Computed values

SnGeSi8 (space group R3m), +1.5% biaxial strain in the (0001) plane; DFT-PBEsol; total energy per atom referenced to zero strain: 4.934 meV per atom; mean in-plane stress (negative in compression): 2.426 GPa
ScBi2FeO6 (space group R3, #146), +3% biaxial strain in the (0001) plane, other dimensions held; SevenNet-l3i5 (machine-learned potential); total energy per atom referenced to zero strain: 20.87 meV per atom; mean in-plane stress (negative in compression): 7.532 GPa
ordered Al0.75In0.25N (space group Cm, #8), +1.5% uniaxial strain along [010]; DFT-PBEsol; total energy per atom referenced to zero strain: 2.016 meV per atom; uniaxial stress (tension positive): 3.776 GPa
CoAg2Cu5 (space group P3m1, #156), -1.5% uniaxial strain along [1-100]; PET-OMat-S (machine-learned potential); total energy per atom referenced to zero strain: 1.085 meV per atom; uniaxial stress (tension positive): -1.716 GPa
Ge2PBr, ultrathin sheet, -1.2% uniaxial strain along a shortest lattice vector; DFT-PBE; total energy per atom referenced to zero strain: 0.950 meV per atom; 2D uniaxial stress σ (positive in tension): -1.159 N/m
Li2NbBiO6 (space group R3), +3.6% biaxial strain in the (0001) plane, other dimensions held; DFT-PBEsol; total energy per atom referenced to zero strain: 15.93 meV per atom; mean in-plane stress (negative in compression): 6.043 GPa
ScAlO3 (scandium orthoaluminate) (space group R3c, #161), +3.6% uniaxial strain along [11-20]; rigid-ion Morse (force field); total energy per atom referenced to zero strain: 12.27 meV per atom; uniaxial stress (tension positive): 10.95 GPa
ordered HgS0.5Te0.5 (space group P3m1, #156), +1% biaxial strain in the (0001) plane; DFT-PBEsol; total energy per atom referenced to zero strain: 1.384 meV per atom; mean in-plane stress (negative in compression): 0.750 GPa
In6AlAs7 (space group I-4m2, #119), -4.5% uniaxial strain along [110]; DFT-PBEsol; total energy per atom referenced to zero strain: 8.235 meV per atom; uniaxial stress (tension positive): -2.021 GPa
BaAl2B2O7 (space group R32, #155), +3% biaxial strain in the (0001) plane, other dimensions held; CHGNet 0.3.0 (machine-learned potential); total energy per atom referenced to zero strain: 14.95 meV per atom; mean in-plane stress (negative in compression): 4.740 GPa
SiGe (space group P3m1), +1.5% biaxial strain in the (0001) plane, other dimensions held; Tersoff (force field); total energy per atom referenced to zero strain: 6.318 meV per atom; mean in-plane stress (negative in compression): 3.069 GPa
hexagonal diamond elemental silicon (space group P63/mmc, #194), +1.2% biaxial strain in the (0001) plane; SevenNet-0 (machine-learned potential); total energy per atom referenced to zero strain: 3.303 meV per atom; mean in-plane stress (negative in compression): 2.102 GPa